Simulation summary

| Formula | Symmetry | Method | Shear modulus [GPa] | Young's modulus [GPa] |
|---|---|---|---|---|
| BaTbCuO₂(BO₃) | P4bm | r²SCAN+U | 66 | 167 |